{"compound": "Au₇Pd₅", "space_group": "C2/m, No. 12", "system": "(100) surface plane, d_slab = 19.3 Å", "method": "r2SCAN+SOC", "DOS within ~0.2 eV of EF [states/eV per atom]": 0.499}
{"compound": "CoHfIrSc", "space_group": "F4̄3m, No. 216", "system": "(110) surface plane, d_slab = 4.5 Å", "method": "DFT-r2SCAN", "DOS within ~0.2 eV of EF [states/eV per atom]": 0.847, "electron spin polarization in an energy window around EF [%]": -32.46, "largest on-site spin moment [μ_B]": 1.402}
{"compound": "AuCaGa₂Pd", "system": "film, in (100) orientation,, thickness: approx. 8 Å, indexing: ordered cell", "method": "DFT-PBEsol", "remark": "doubtful", "DOS within ~0.2 eV of EF [states/eV per atom]": 0.645}
{"compound": "CuS2", "space_group": "R-3m", "method": "SOGGA", "DOS within ~0.2 eV of EF [states/eV per atom]": 0.418, "mean Fermi velocity ⟨vF⟩ [10⁵ m/s]": 6.236}
{"compound": "Co₃W", "system": "film, in (100) orientation,, ~8 Å slab cut parallel to {0001} of the hexagonal parent structure, with Ir occupying the outermost Co sites", "method": "DFT-HSE06", "DOS within ~0.2 eV of EF [states/eV per atom]": 0.383, "electron spin polarization in an energy window around EF [%]": -15.89, "largest on-site spin moment [μ_B]": 1.839}
{"compound": "AgS₆Ti₃", "space_group": "R3̄, No. 148", "system": "(112̄0) surface plane, d_slab = 8.8 Å", "method": "DFT-r2SCAN", "DOS within ~0.2 eV of EF [states/eV per atom]": 0.399}
{"compound": "S₃Zr₂", "space_group": "C2/m, No. 12", "system": "(010) surface plane, d_slab = 5.4 Å", "method": "BEEF-vdW", "DOS within ~0.2 eV of EF [states/eV per atom]": 0.565}
{"compound": "filled Re3B-type NPV₃", "system": "(110) surface plane, d_slab = 8.8 Å", "method": "DFT-HSE06", "DOS within ~0.2 eV of EF [states/eV per atom]": 0.523}
{"compound": "Ag₂La₂O₅", "space_group": "C2/m, No. 12", "method": "DFT-HSE06", "DOS within ~0.2 eV of EF [states/eV per atom]": 0.199}
{"compound": "Fe₄Mn₃", "space_group": "I4/mmm, No. 139", "system": "(001) surface plane, d_slab = 9.8 Å", "method": "DFT-r2SCAN", "DOS within ~0.2 eV of EF [states/eV per atom]": 0.753, "electron spin polarization in an energy window around EF [%]": -26.12, "largest on-site spin moment [μ_B]": 3.883}
{"compound": "B₂LaRu₂", "system": "film, in (010) orientation,, t ≈ 9 Å, outermost La atoms replaced with Nd", "method": "DFT-PBEsol", "DOS within ~0.2 eV of EF [states/eV per atom]": 1.006, "electron spin polarization in an energy window around EF [%]": 41.27, "largest on-site spin moment [μ_B]": 3.239}
{"compound": "Ir₃Y", "space_group": "C2/m, No. 12", "system": "(100) surface plane, d_slab = 12.9 Å", "method": "DFT-HSE06", "DOS within ~0.2 eV of EF [states/eV per atom]": 0.629}